Calculated properties

With RPBE ΔSCF on r2SCAN+rVV10 geometries, we obtain for a surface Ru atom (bonded to 6 Al and 4 Ru, and to 2 Cl of the adsorbate; 0.2 Å above the adsorbate-free surface's top heavy atom) beside reacted GeCl4 (split into ClGe (on Ru) and 3 × Cl (on Al and Ru)) on bare (110) face of RuAl (1.00 nm⁻² coverage) (remark: its lab check passed, but had no case like this; other products may be lower) a ruthenium 3d5/2 core-electron binding energy shift (ΔCEBE) from the same level in the substrate of 0.22 eV.